## In5P3Bi2 (space group I-4m2), (100) surface, 6.6 Å film
DFT (r2SCAN) results
calculated band gap: 0.00 eV